First-principles data

Formula & Case & Method & Remark & Result \\
\hline
amorphous InGaZnO4 (cooled at 3 K/ps) & Zn atom (bonded to 4 O; 3.93 Å from the defect) at an O vacancy (charge +2; the missing O was bonded to 3 In; nearest metals In at 2.2 Å, In at 2.3 Å, In at 2.4 Å, Zn at 2.8 Å and Ga at 3.4 Å) & LAK on r²SCAN geometries & such values missed their lab check; a learned potential made the glass; includes a lasting rearrangement of the glass & quadrupole coupling C_Q of ⁶⁷Zn 26.0 MHz \\
amorphous indium gallium zinc oxide with an atomic ratio of In:Ga:Zn = 4:1:1 & Zn atom (bonded to 5 O at 1.89 to 2.18 Å), quenched structure 3, no defects & LAK on r²SCAN geometries & such values missed their lab check; a learned potential made the glass & quadrupole coupling C_Q of ⁶⁷Zn -16.2 MHz \\
amorphous indium gallium zinc oxide with an atomic ratio of In:Ga:Zn = 5:1:6 & Zn atom (with a share of the trapped electrons; neighbours O at 1.97, 1.97 and 2.00 Å; nearest metal In at 2.56 Å; 2.48 Å from the defect) at an O vacancy holding one H (charge -1; as H on metal; the missing O was bonded to 2 In and 2 Zn; nearest metals Zn at 1.9 Å, In at 2.1 Å, In at 2.1 Å, Zn at 2.5 Å and In at 3.2 Å) & HSE06 on r²SCAN geometries & such values missed their lab check; a learned potential made the glass; it may ionize in a larger cell; metals trap two of the electrons, and in HSE06 such forms are almost never as stable as charge +1; the sign means little, as η is near 1 & quadrupole coupling C_Q of ⁶⁷Zn -12.8 MHz; field-gradient asymmetry η 0.76 \\
amorphous indium gallium zinc oxide with an atomic ratio of In:Ga:Zn = 1:1:4 & Zn atom (bonded to 4 O at 1.95 to 1.99 Å), quenched structure 2, no defects & LAK on r²SCAN geometries & such values missed their lab check; a learned potential made the glass; the sign means little, as η is near 1 & quadrupole coupling C_Q of ⁶⁷Zn 10.4 MHz \\
amorphous In-Ga-Zn oxide (In:Ga:Zn = 1:1:2) & Zn atom (bonded to 4 O; 2.26 Å from the defect) at an O vacancy (charge 0; the missing O was bonded to 1 In, 1 Ga and 2 Zn; nearest metals Zn at 1.6 Å, In at 1.9 Å, Zn at 2.3 Å, Ga at 2.5 Å and Zn at 3.2 Å) & HSE06 on r²SCAN geometries & such values missed their lab check; a learned potential made the glass; it may ionize in a larger cell; includes a lasting rearrangement of the glass & quadrupole coupling C_Q of ⁶⁷Zn 26.9 MHz \\
amorphous indium-zinc oxide (1:3 In:Zn) & Zn atom (neighbours O at 1.95, 1.95 and 2.00 Å; H at 1.58 Å; nearest metal Zn at 2.83 Å; 1.58 Å from the defect) at an O vacancy holding two H (charge 0; as two H on metals; the missing O was bonded to 1 In and 3 Zn; nearest metals Zn at 1.9 Å, Zn at 2.1 Å, Zn at 2.2 Å, In at 2.3 Å and Zn at 3.0 Å) & LAK on r²SCAN geometries & such values missed their lab check; a learned potential made the glass; the sign means little, as η is near 1 & quadrupole coupling C_Q of ⁶⁷Zn 18.9 MHz; field-gradient asymmetry η 0.96 \\
amorphous indium gallium zinc oxide with an atomic ratio of In:Ga:Zn = 4:2:3 & Zn atom (bonded to 4 O at 1.89 to 2.11 Å), quenched structure 5, no defects & LAK on r²SCAN geometries & such values missed their lab check; a learned potential made the glass & quadrupole coupling C_Q of ⁶⁷Zn -21.3 MHz \\
amorphous In-Ga-Zn oxide (In:Ga:Zn = 2:1:1) & Zn atom (bonded to 4 O; 3.90 Å from the defect) at an O vacancy holding two H (charge +2; as one H on metal and a hydroxyl; the missing O was bonded to 1 In, 1 Ga and 2 Zn; nearest metals In at 1.8 Å, Zn at 2.0 Å, Zn at 2.2 Å, Ga at 2.4 Å and Zn at 3.6 Å) & r²SCAN & such values missed their lab check; a learned potential made the glass; the sign means little, as η is near 1 & quadrupole coupling C_Q of ⁶⁷Zn -21.3 MHz; field-gradient asymmetry η 0.95 \\
amorphous indium gallium zinc oxide with an atomic ratio of In:Ga:Zn = 3:1:2 & Zn atom (bonded to 4 O; to 5 O without the defect; 3.85 Å from the defect) at an O vacancy holding two H (charge 0; as two H on metals; the missing O was bonded to 2 In, 1 Ga and 1 Zn; nearest metals In at 2.1 Å, In at 2.1 Å, Ga at 2.3 Å, Zn at 2.8 Å and Ga at 3.3 Å) & LAK on r²SCAN geometries & such values missed their lab check; a learned potential made the glass; includes a lasting rearrangement of the glass & quadrupole coupling C_Q of ⁶⁷Zn -23.1 MHz \\
amorphous Ga-Zn oxide (Ga:Zn = 1:2) & Zn atom (bonded to 4 O; 3.74 Å from the defect) at an O vacancy holding one H (charge -1; as H on metal; the missing O was bonded to 1 Ga and 3 Zn; nearest metals Zn at 1.5 Å, Zn at 1.6 Å, Zn at 1.8 Å, Zn at 2.0 Å and Zn at 3.3 Å) & r²SCAN & such values missed their lab check; a learned potential made the glass; metals trap two of the electrons, and in HSE06 such forms are almost never as stable as charge +1 & quadrupole coupling C_Q of ⁶⁷Zn -20.9 MHz; field-gradient asymmetry η 0.29 \\